First-principles data

According to r²SCAN, YFe12B6 (space group R-3m) has a magnetic moment of 1.36 μ_B/atom. At the r²SCAN+rVV10 level, Cs3Br2F (space group Cmcm) shows a formation energy from the elements of -2.30 eV per atom.